Calculated properties

We ran ωB97M-V/C-PCM//B3LYP-D4 on the aqueous cleavage of the Si-Si bond of SiH2-SiH2 in the ring SiH2(SiH2)4 (a cluster model of amorphous silicon) by F⁻ (associative alternative to the lowest reaction path identified, at 1 M etchant with 3 more explicit waters) (remark: this method missed its lab check; rough, as a constrained structure stands in for a saddle) and found that its Gibbs energy barrier at 25 °C (largest rise from the reactants or any minimum reached first) is 73.7 kJ/mol. We ran LC-ωPBE-D3(BJ)/SMD//B3LYP-D4 on the aqueous cleavage of the Si-O bond of SiF-O at a corner of the cage Si4O6, whose other corners bear H (a cluster model of SiO2) by HF (3 additional explicit water molecules, 1 M etchant, associative mechanism) (remark: this method missed its lab check) and found that its Gibbs energy barrier at 25 °C (largest rise from the reactants or any minimum reached first) is 38.8 kJ/mol and its log10 of the Eyring rate per bond in s⁻¹ (25 °C, 1 mol/L of etchant) is 6.0.